Computed values

| Compound | Case | Functional | Remark | Result |
|---|---|---|---|---|
| Al(CH3CH(CH3)O)Cl on the Al-terminated Al3Ti(110) surface | - | rev-vdW-DF2 | this method missed its lab check | ΔE_form, energy zero set by solid Al and CH4, H2O, HCl and H2 gases -1.65 eV |
| surface-bound AlH3I on aluminum-terminated Al3Ta(110) | - | rev-vdW-DF2 | this method missed its lab check | reaction energy of formation from solid aluminum, gaseous HI and gaseous H2 -2.43 eV |
| cyclo[C(CH3)(SiCl)CHCHCHCH] adsorbed on Sc/Si-terminated ScSi(010) (axes c < a < b) | - | optB88-vdW//rev-vdW-DF2 | the same calculation in rev-vdW-DF2 missed its lab check; some starts fell apart, so it may be short-lived | energy of formation from CH4(g), SiH4(g), HCl(g) and H2(g) 5.11 eV |
| Ru(cyclo[CCHCHCHCH])(CH3)(CO)2* on the Ru(0001) surface | - | RPBE//rev-vdW-DF2 | the same calculation in rev-vdW-DF2 missed its lab check | formation energy relative to Ru(s), CH4(g), H2O(g) and H2(g) 10.17 eV |
| interstitial N2 in a-InGaZnO4 (cooling rate 3 K/ps) | at a void-edge site hosting molecular N2 at q = 0, neither N coordinated to a metal, EF = EC, N2 gas reference | DD-PBE0 | a learned potential made the glass; not checked against measurements; without dispersion; one site in one model | formation energy of the defect in the 0 charge state 1.51 eV |
| near-interfacial nitrogen vacancy in the Si3N4/Si(111) system | 3.6 Å into a-Si3N4 from interface 2, 3 Si neighbors, EF = E_VBM(Si), N2 molecule reference | HISS | one site in one model; the carrier is trapped on other atoms nearby; not converged with the cell's size; not checked against measurements | formation energy, charge state +2 1.37 eV; formation energy, charge state 0 2.99 eV |
| SiIOH* on the Si-terminated hexagonal MoSi2(10-11) surface | - | rev-vdW-DF2 | this method missed its lab check | energy of formation from H2O(g), SiH4(g), HI(g) and H2(g) -2.72 eV |
| CH2C(O)CHCCHCH on the (111) surface of rhodium | - | optB88-vdW//rev-vdW-DF2 | the same calculation in rev-vdW-DF2 missed its lab check | formation energy taking CH4(g), H2O(g) and H2(g) as reference states 5.58 eV |
| adsorbed CCN on Al/Co-terminated CoAl(110) | - | r2SCAN+rVV10//rev-vdW-DF2 | the same calculation in rev-vdW-DF2 missed its lab check; the slab's lower magnetic state isn't used | formation energy taking CH4(g), NH3(g) and H2(g) as reference states 4.30 eV |
| adsorbed CH3CHCC on Co/Si-terminated CoSi2(110) | - | RPBE//rev-vdW-DF2 | the same calculation in rev-vdW-DF2 missed its lab check | E_f (vs. CH4(g), H2(g)) 5.88 eV |
| CH3C(CH3)N adsorbed on Ni/Si-terminated NiSi(010) (axes b < a < c) | - | RPBE//rev-vdW-DF2 | the same calculation in rev-vdW-DF2 missed its lab check | formation energy taking CH4(g), NH3(g) and H2(g) as reference states 2.72 eV |
| a-Ga2O3 + 1 H2O (incorporated molecularly or as 2 OH) | at a site beside a void where it rests at charge 0 as two hydroxyls, with O bonded to Ga at 1.89 Å, Ga at 1.92 Å, and O bonded to Ga at 1.93 Å, Ga at 2.14 Å, Fermi level at the conduction band minimum, against water vapour | HISS | a learned potential made the glass; not checked against measurements, and a related check on crystals missed; without dispersion; one site in one model | formation energy of the defect in the 0 charge state -1.63 eV |